{"formula": "YSc2Si2", "sg": "P42/mnm", "xc": "r2SCAN", "formation energy per atom [eV per atom]": -0.8}
{"formula": "orthorhombic PbHgF3", "sg": "Cmce", "xc": "r2SCAN", "formation energy per atom [eV per atom]": -2.0}